| Formula | Space group | Case | Theory | Result |
|---|---|---|---|---|
| WMo2N3 | P63/mmc | - | PET-MAD-S 1.6 (machine-learned potential) | GH 176.3 GPa; Young's modulus (Voigt–Reuss–Hill average) 444.0 GPa; total energy with respect to the P-6m2-ordered phase -3.740 meV per atom; Poisson's ratio (Voigt–Reuss–Hill average) 0.260; longitudinal acoustic velocity (polycrystalline average) 6.847 km s⁻¹; polycrystalline transverse sound velocity 3.902 km s⁻¹ |
| InGaAlSb3 | P1 | Cm order with 71% unlike pairs | DFT-r2SCAN | cell volume per atom 31.1 Å3/atom |